First-principles data

With r2SCAN, we obtain for K6Si2O7 (P21/c) a highest phonon frequency of 998 cm-1, a highest longitudinal phonon frequency at gamma of 998 cm-1, a mean phonon frequency of 329 cm-1, a Debye temperature of the mean phonon frequency of 630 K, a widest phonon gap of 191 cm-1 and a zero point energy of 61.1 meV/atom. Calculations on FeMg2F6 (P42/mnm) with r2SCAN+U yield an energy above hull of 6 meV/atom and a density of 3.56 g/cm³. With HSE06, we obtain for AuCsSe (Cmcm) an electronic permittivity of 4.33, a refractive index of 2.08, a birefringence of 0.429, a reflectance below the gap of 0.123 and an electronic polarisability of 13.1 Å³ per formula unit. Calculations on Sr2LaRuO6 (P21/c) (at 300 K) with r2SCAN yield a frequency below which heat is carried (50%) of 51 cm-1 and a frequency below which heat is carried (90%) of 156 cm-1.